| Compound | Space group | Method | V/N [Å^3/atom] |
|---|---|---|---|
| Pb2HfTiO6 | P4/mmm | r2SCAN+rVV10 | 13.0 |
| Cs3RbGa4S8 | C2 | PBE+D3 | 31.4 |
| Pb2TeS | P4/mmm | SevenNet-l3i5 (machine-learned potential) | 31.5 |
| AlCuAg | #44 | GGA-PBEsol | 14.1 |